Within PBEsol on HSE06 geometries, a S-for-O substitution complexed with a N-for-O substitution in monoclinic HfO₂ (space group P2₁/c) (charge 0, spin 1/2, on the O site with 4 Hf at a mean 2.20 Å and the O site with 3 Hf at a mean 2.08 Å, about C1 symmetry, nucleus: S with 5 Hf at 2.43 to 3.07 Å, 1 N at 2.49 Å and 3 O at 2.62 to 2.72 Å, part of the defect, 2.49 Å from the atom with the most spin) (remark: this charge is never the stable one; the isotropic part lacks core polarization) is found to have an isotropic component of the sulfur-33 hyperfine interaction of 55.8 MHz and a uniaxial hyperfine constant (A∥ − a)/2 of sulfur-33 of 39.9 MHz.